## gas-phase dissociative ionization e⁻ + Ga(EtCp)Me2 → GaMe2⁺ + EtCp + 2 e⁻
ωB97M-V//ωB97X-D3(BJ) results
remark: not checked against measurements
minimum energy thermochemically required for the reaction at 0 K: 8.77 eV

## Σ73 (830)[001] symmetric tilt grain boundary in fcc Cu
r2SCAN meta-GGA results
radius of the largest interstitial hole, to the nearest nucleus: 2.07 Å

## InGaZnO4 (amorphous), Zn atom (bonded to 3 O; to 4 O without the defect; 2.28 Å from the defect) at an O vacancy (charge 0; the missing O was bonded to 2 Ga and 2 Zn; nearest metals Ga at 1.4 Å, Zn at 1.6 Å, Zn at 2.3 Å, Ga at 2.4 Å and Zn at 3.5 Å)
LAK on r2SCAN geometries results
remark: such values missed their lab check; a learned potential made the glass
⁶⁷Zn quadrupole coupling constant (C_Q): 49.9 MHz

## H2O2 adsorbed on Si0.5Ge0.5(100)-(2×1), with one Cl on each dimer atom, coverage 0.82 per nm², reacted: split into 2 × OH (on Si), 1 O-O bond opened
ωB97M-V//r2SCAN+rVV10 results
remark: not checked against measurements; one random arrangement of the alloy; other products may be lower
energy of reactive adsorption from the gas phase, negative for exothermic adsorption: -4.56 eV

## V_O near the a-Al2O3/a-InGa3Zn2O8 interface, 2.3 Å into the amorphous InGa3Zn2O8 from interface 2, total charge +2, reaction: H in the O vacancy + H on a nearby anion → the vacancy + H2
HISS results
remark: one path at one site in one model; the H2 is bound to the site; may include a change elsewhere in the stack; the end is hardly a minimum; more than one step, with one saddle converged; not checked against measurements
barrier height for the reverse reaction: 0.02 eV

## carbon-doped GaAs (F-43m) with a dopant concentration of 6.9×10²⁰ atoms/cm³ (3.12% of the arsenic replaced), neutral dopants in a periodic supercell, undoped r2SCAN lattice parameters, without SOC
LAK on r2SCAN geometries results
remark: not checked against measurements
impurity scattering potential for holes (rms matrix element times cell volume) at q = 0.55 Å⁻¹ and 0.27 eV from the valence band edge: 48 eV Å³

## bare a-HfO2, MoO2Cl2 adsorbed, in-plane cell area 1.19 nm²
HSE06-D3(BJ)//r2SCAN+rVV10 results
remark: not checked against measurements; one patch of a glass that a learned potential made
energy change on adsorption of the intact molecule (negative if bound): -3.23 eV

## aqueous conversion of [Cu(C2H8N2)(OH)(H2O)2]⁺ (square pyramidal, doublet, ligand bound by 2 amine N) to [Cu(C2H8N2)(OH)(H2O)]⁺ (square planar, doublet, ligand bound by 2 amine N), balanced by liquid water; ligand, in any protonation state: ethylenediamine
LC-ωPBE-D3(BJ)/SMD//B3LYP-D4 with no outer waters results
remark: not checked against measurements
ΔG°(25 °C): -3.2 kJ/mol

## Ni2Si in Pnma, O trapped at a vacancy of Ni, the lowest of the inequivalent Ni sites, O next to 2 Si and 2 Ni, including the vacancy's formation, O taken from H2O with release of H2, removed Ni referred to the pure element
PBEsol on rescaled r2SCAN geometries results
remark: not checked against measurements
dissolution energy neglecting zero-point vibrations: 3.00 eV
ZPE-corrected solution energy (ZPE from r2SCAN): 2.77 eV

## gas-phase dissociative ionization e⁻ + RhCp(CO)(N2) → RhCp(N2)⁺ + CO + 2 e⁻
r2SCAN-D4//ωB97X-D3(BJ) results
remark: not checked against measurements
minimum energy thermochemically required for the reaction at 0 K: 9.07 eV

## amorphous Al2O3 surface bearing 7.2 OH groups per nm², reaction OH* + EtSH → SEt* + H2O (EtSH = ethanethiol), in-plane cell area 1.11 nm²
r2SCAN+rVV10 results
remark: an unconfirmed saddle; one patch of a glass that a learned potential made; other bonds change too; the slab has a lower form
d_TS(H–O) of the bond formed in the reaction: 1.10 Å
d_TS(Al–S) of the bond formed in the reaction: 2.60 Å
d_TS(S–H) of the bond cleaved in the reaction: 1.79 Å
lower limit on the imaginary-mode wavenumber at the TS: 61 1/cm

## gaseous InF3(SMe2), name: (dimethyl sulfide)trifluoroindium
ωB97M-V//ωB97X-D3(BJ) results
indium 5s content of the orbital containing the added electron in the relaxed negative ion: 48 %
indium 5p content of the orbital containing the added electron in the relaxed negative ion: 23 %
fluorine 2p content of the orbital containing the added electron in the relaxed negative ion: 21 %
portion of the geometry-optimised anion's extra-electron orbital falling outside the shells occupied in the free atoms: 5 %
root-mean-square orbital radius r_rms of the excess electron (relaxed anion): 1.9 Å

## aqueous [Hg(C3H4N2)(OH)(H2O)]⁺, T-shaped, singlet, ligand bound by 1 ring N, protonated at ring N; ligand, in any protonation state: imidazole
B3LYP-D4/C-PCM with no outer waters results
r(Hg–N_ring): 2.053 Å
Hg–O(hydroxide) bond distance: 1.997 Å
Hg–O_w bond distance: 2.751 Å

## the reaction Al(CH3CH(CH2)CH3)(CH3)* → Al(CH3CH(CH2)CH3)* + CH3* on Al-terminated γ-TiAl(110)
rev-vdW-DF2 results
remark: this method puts whole depositions too far uphill
ΔE_r (each adsorbed species calculated separately): -0.04 eV

## clean Si(001)-(2×1) surface with a nearby Sn atom in the nearest equivalent top site without a bond to the reaction site, reaction SiH4(g) → SiH3* + H* (dissociative adsorption) at the two atoms of one dimer (bare Si and bare Si), in-plane supercell area 2.36 nm²
HSE06-D3(BJ)//r2SCAN+rVV10 results
remark: not checked against measurements
precursor-state adsorption energy before reaction (negative = bound): -0.48 eV
E_rxn (product vs. separated reactants): -2.28 eV

## a-In–Ga–Zn–O with cation ratio In:Ga:Zn = 1:1:2, O atom (of a hydroxyl; neighbours Zn at 2.09 Å (which has 4 O), In at 2.32 Å (5 O); H at 0.975 Å; 0.98 Å from the defect) at an O vacancy holding two H (charge +2; as one H on metal and a hydroxyl; the missing O was bonded to 3 In and 1 Zn; nearest metals Zn at 1.9 Å, In at 2.0 Å, In at 2.3 Å, In at 2.9 Å and Zn at 3.7 Å)
HSE06 on r2SCAN geometries results
remark: such values missed their lab check; a learned potential made the glass
NQCC C_Q for ¹⁷O: -5.62 MHz
η_Q: 0.89

## one Ni atom on free-standing monolayer 1H-MoS2 with two S vacancies, one in each face and as close as they can be
RPBE on r2SCAN+rVV10 geometries results
remark: the same calculation in r2SCAN+rVV10 missed its lab check
E_b at the lowest-energy site, relative to the free atom (positive = bound): 3.36 eV
most favourable site energy, adatom on the perfect sheet taken as zero: -0.72 eV

## Pt2Al3 intermetallic in P-3m1, 0.2 at% Pt above stoichiometry
r2SCAN + dilute-defect thermodynamics results
remark: this method missed its lab check on diffusion in compounds; a lower path may exist
E_a = E_f + E_m for diffusion in the ab plane mediated by Al antisite-vacancy pairs at 300 °C, effective value: 9.70 eV
effective E_a of diffusion by the divacancy mechanism at 300 °C, basal plane, sum of formation and migration energies: 5.06 eV

## zinc-blende GaAs in F-43m, C on Ga's site, charge +1, no free-carrier scattering, 1e20 defects/cm³
r2SCAN + T-matrix and Boltzmann transport results
remark: this method missed its lab check on dopants that give free carriers
LTC at 300 K with the defect modelled solely by its mass difference ΔM: 35.3 W/mK

## fcc iridium (111) junction containing 12.1 hydrogen atoms per square nanometre at the interface, from bottom to top, no twist between close-packed directions, aligned leads
LAK + Landauer transport results
remark: the same calculation in r2SCAN missed its lab check on sharp joins of pure metals; an idealized interface
AR: 0.300 fΩ m²
electron reflection coefficient R (mean): 35.8 %
Landauer conductance per unit cross-sectional area: 1.194 ×10¹⁵ S/m²

## CH3CH2OH(a) → CH3CHOH(a) + H(a) on the Rh(111) facet
r2SCAN+rVV10//rev-vdW-DF2 results
remark: not checked against measurements; the slab's lower magnetic state isn't used
ΔE_r (each adsorbed species calculated separately): -0.23 eV

## β-Ga2O3 in C2/m, vacancy–Sn complex (Va_{Ga}–Sn_{Ga}), most stable geometry for each charge state
DD-r2SCAN results
remark: the supercell may bias an open shell's anisotropy; not checked against measurements
minimum principal component of the elastic dipole tensor for q = 0 (positive = expansive): -4.3 eV
intermediate eigenvalue of the elastic dipole tensor in charge state 0 (positive for lattice expansion): 2.1 eV
P_1 in the 0 charge state (elastic dipole principal values ordered P_1 ≥ P_2 ≥ P_3, positive for dilatation of the crystal): 10.6 eV

## amorphous SiO2 surface bearing 4.1 OH groups per nm², reaction [C4H10O2Si]H* + MoO2Cl2 → [C4H10O2Si]MoO2Cl* + HCl at a full inhibitor layer of butyltrihydroxysilane (bound by Si(nBu)(OH)3 + H* → SiC4H11O2* + H2O; 2.8 per nm²), surface cell area 1.45 nm², p = 10 Pa
transition-state theory on ωB97M-V//r2SCAN+rVV10 results
remark: not checked against measurements; one patch of a glass that a learned potential made; the slab has a lower form; with estimated vibrations
common logarithm of the net per-site reaction rate in s⁻¹ at 250 °C, competition from other reactions ignored: 1.7
common logarithm of the net per-site reaction rate in s⁻¹ at 400 °C, competition from other reactions ignored: 1.1
common logarithm of the net per-site reaction rate in s⁻¹ at 550 °C, competition from other reactions ignored: 0.7

## the transition state of the gas-phase silylation Pt(CH3)3Cp + SiH4 → Pt(SiH3)(CH3)3 + CpH, singlet path
ωB97X-D3(BJ) results
length of the Pt-C bond being cleaved: 2.22 Å
Pt–C Mayer BO (bond being broken): 0.86
length of the H-Si bond being cleaved: 2.06 Å
H–Si Mayer BO (bond being broken): 0.27
r(Pt–Si) for the bond being formed: 2.45 Å
forming-bond Pt-Si Mayer BO: 0.63

## beta-Si3N4, Ta interstitial, charge 0, spin 1/2, about S6 symmetry, nucleus: Ta with 6 N at 2.44 Å and 6 Si at 2.76 Å, part of the defect and with the most spin
PBEsol on HSE06 geometries results
remark: transition-metal guests' couplings missed their lab check; much of the isotropic part may be the PAW potential's error; the PAW potential made test molecules' isotropic parts too large; the orbital term is left out, and may be large; the isotropic part lacks core polarization
Fermi contact term of the ¹⁸¹Ta hyperfine coupling: 1923 MHz

## interstitial O in amorphous In-Ga-Zn oxide (In:Ga:Zn = 1:3:6), charge 0, as a peroxide ion, with O bonded to Zn at 1.92 Å, Zn at 1.95 Å, Zn at 2.24 Å, and O bonded to Zn at 1.98 Å, Zn at 2.10 Å
r2SCAN meta-GGA results
remark: a learned potential made the glass
bond length d(O-O): 1.510 Å
highest harmonic LVM wavenumber of the defect in a rigid host: 856 1/cm
average Bader charge of those O atoms: -0.71 e

## amorphous gallium-zinc oxide (1:1 Ga:Zn), Zn atom (neighbours O at 1.93, 1.94 and 1.97 Å; nearest metal Ga at 3.09 Å; 1.9 Å from the defect) at an O vacancy (charge +1; the missing O was bonded to 2 Ga and 1 Zn; nearest metals Ga at 1.9 Å, Zn at 1.9 Å, Ga at 2.5 Å, Zn at 3.0 Å and Ga at 3.4 Å)
LAK on r2SCAN geometries results
remark: not checked against measurements; a learned potential made the glass; the isotropic part lacks core polarization; this form is never the stable one in HSE06
isotropic ⁶⁷Zn hyperfine coupling constant: 91.0 MHz
principal ⁶⁷Zn hyperfine coupling constant of smallest magnitude: 82.0 MHz
principal ⁶⁷Zn HFCC (middle in magnitude): 85.0 MHz
largest-magnitude ⁶⁷Zn A-tensor principal component: 107 MHz

## amorphous indium-gallium oxide (1:5 In:Ga), O atom (bonded to 2 Ga; to 3 Ga without the defect; 1.61 Å from the defect) at interstitial H (charge -1; as a hydroxyl; nearest metals Ga at 2.4 Å, Ga at 2.4 Å, In at 2.5 Å, In at 2.6 Å and Ga at 3.0 Å)
r2SCAN meta-GGA results
remark: not checked against measurements; a learned potential made the glass; metals trap two of the electrons, and in HSE06 such forms are almost never as stable as charge +1; without the cell's charged background, about 0.2 eV higher per unit of positive charge; with the core hole its sign may differ
initial-state O 1s core-level binding energy shift relative to the O average in the defect-free film: -0.43 eV
initial-state ΔBE(O 1s) vs. the same atom without the defect: -1.18 eV

## ferroelectric LiNbO3, Ru atom occupying a Nb lattice site
r2SCAN with HSE06 band edges results
ZPL (h⁺ capture at q = -1): 3.19 eV
lattice relaxation energy for hole capture by the -1 charge state: 0.77 eV
mean phonon energy ħω for hole capture at q = -1: 81 meV
lower bound to the Huang-Rhys S factor for hole capture at a centre in charge state -1: 9.5
classical energy barrier for hole capture by multiphonon emission at charge -1: 1.88 eV
emission bandwidth at 300 K for hole capture by a center of charge -1: 0.62 eV

## Au adatom on free-standing 1H-WS2 monolayer with a WS_3 vacancy cut from the upper face, one W removed with three of its S neighbours
r2SCAN+rVV10 results
remark: this method missed its lab check
E_b at the lowest-energy site, relative to the free atom (positive = bound): 3.40 eV
E_TS − E_free atom for penetration through the sheet: -2.83 eV
most favourable site energy per Au atom relative to bulk Au: 0.42 eV
E_f of the penetration transition state (μ_Au = bulk Au): 0.98 eV
most favourable site energy, adatom on the perfect sheet taken as zero: -2.43 eV
energy difference between the penetration transition state and an adatom on the pristine sheet, positive if the transition state is higher: -1.87 eV

## LiPd2Sn in Fm-3m
GGA-PBEsol results
remark: the lattice has imaginary phonons at 295 K in one or more functionals
a: 6.2515 Å
experiment: a = 6.26 Å (cubic, X-ray diffraction)

## 4H-SiC, diffusion of interstitial Co, path: the lowest for long-range travel within one plane, charge +1
GGA-PBEsol results
remark: not checked against measurements
E_m: 1.69 eV
migration volume (positive if pressure raises the barrier): 6.2 Å^3